{"formula": "monoclinic W2P3", "sg": "C2/m", "case": "P-site S (site 1 of 3), 1 out of 18", "xc": "GGA-PBEsol", "average DOS within approximately ±0.4 eV of the Fermi level [states/eV per atom]": 0.363}